Calculated properties

formula  symmetry  theory  remark  highest optical phonon frequency at Γ [cm^-1]
rhombohedral HfO6Pb2Zr  R3m, no. 160  SevenNet-l3i5 (machine-learned potential)  without LO-TO splitting  769
trigonal CdSeTeZn  P3m1, no. 156  PET-OMat-S (machine-learned potential)  without LO-TO splitting  171